Simulation summary

crystal & space group & case & method & remark & result & experiment \\
\hline
HfTiS3Se & Cm & - & rev-vdW-DF2 & - & density of states within about 0.2 eV of the Fermi level 0.099 states/eV per atom & - \\
Ni$_{3}$VTi$_{2}$ & #166 & +2% uniaxial strain along [1-100] & LDA (VWN) & - & density of states within about 0.2 eV of the Fermi level 1.403 states/eV per atom & - \\
ordered Zn$_{0.6}$Hg$_{0.4}$S$_{0.8}$Te$_{0.2}$ & #44 & - & GGA-PBEsol & - & density of states within about 0.2 eV of the Fermi level 0.038 states/eV per atom & - \\
beta-WB & Cmcm & - & DFT-LDA & - & density of states within about 0.2 eV of the Fermi level 0.406 states/eV per atom; mean Fermi velocity 6.486 10⁵ m/s & - \\
NiPdMn$_{2}$Sb$_{2}$ & #160 & - & WC & - & density of states within about 0.2 eV of the Fermi level 0.262 states/eV per atom; spin polarisation near the Fermi level 82.25 %; largest spin moment on one atom 3.702 μB & - \\
Ag$_{4}$Ni & #139 & - & r2SCAN meta-GGA & - & density of states within about 0.2 eV of the Fermi level 0.470 states/eV per atom & - \\
ordered Ta$_{0.3}$Nb$_{0.7}$ & #12 & - & GGA-PBEsol & - & density of states within about 0.2 eV of the Fermi level 1.407 states/eV per atom & - \\
Pb$_{3}$Ge$_{2}$Sn & #119 & - & TM & - & density of states within about 0.2 eV of the Fermi level 0.251 states/eV per atom & - \\
TaNi7 & Fm-3m & +3% uniaxial strain along [110], other dimensions held & r2SCAN-L & - & density of states within about 0.2 eV of the Fermi level 1.048 states/eV per atom & - \\
NiYO$_{2}$ & #123 & on the lattice of LaNiO2 & r2SCAN+SOC & - & density of states within about 0.2 eV of the Fermi level 0.137 states/eV per atom; largest orbital moment on one atom, in size 0.065 μB & - \\
Heusler Co$_{2}$MnGe & - & +2% biaxial strain in the (111) plane, other dimensions held & r2SCAN meta-GGA & - & density of states within about 0.2 eV of the Fermi level 0.357 states/eV per atom; mean Fermi velocity 5.076 10⁵ m/s; spin polarisation near the Fermi level 64.57 %; largest spin moment on one atom 3.321 μB; energy relative to the unstrained cell 13.52 meV/atom; mean in-plane stress, positive in tension 9.137 GPa & unstrained Co2MnGe (Fm-3m): ordered moment = 3.61 μB (for Mn, spin moment, neutron scattering) \\
carbon diselenide & #164 & - & BEEF-vdW & - & density of states within about 0.2 eV of the Fermi level 0.634 states/eV per atom; mean Fermi velocity 5.703 10⁵ m/s; energy relative to the Cmce structure 867.2 meV/atom & - \\
ZnAu$_{5}$Sr & #119 & at 5 GPa & r2SCAN meta-GGA & doubtful & density of states within about 0.2 eV of the Fermi level 0.363 states/eV per atom & - \\
PbAlMn & #129 & on the lattice of MnAlGe & r2SCAN meta-GGA & - & density of states within about 0.2 eV of the Fermi level 0.426 states/eV per atom; spin polarisation near the Fermi level -23.60 %; largest spin moment on one atom 1.995 μB & - \\
AlFe$_{2}$Ti & #123 & -0.75% biaxial strain in the (100) plane & GGA-PBEsol & - & density of states within about 0.2 eV of the Fermi level 1.129 states/eV per atom; mean Fermi velocity 1.957 10⁵ m/s; spin polarisation near the Fermi level -47.26 %; largest spin moment on one atom 0.341 μB; energy relative to the unstrained cell 1.545 meV/atom; mean in-plane stress, positive in tension -2.807 GPa & - \\
Co$_{2}$ZrAs$_{2}$ & #164 & on the lattice of ZrCo2P2 & MGGAC & doubtful: the average over energy may be far from the value at the Fermi level itself, and can even change the other way & density of states within about 0.2 eV of the Fermi level 0.796 states/eV per atom & - \\